Computed values

Within r2SCAN, a Hf_{Ti} center (site 1 of 2) in Ti4Ag3 (I4/mmm, tetragonal) (on 1 of 20 sublattice sites) is found to have a substitution energy of 0.1 eV.

An As_{S} center (next to 4 Cd) in Cd4ZnS5 (I-4, tetragonal) (on 1 of 15 sublattice sites) was studied in optPBE-vdW, where its substitution energy equals 2.6 eV.